Simulation summary

SrScCuTe3 (Cmcm) | r²SCAN (remark: without LO-TO splitting) | ω_max(Γ) 221 cm⁻¹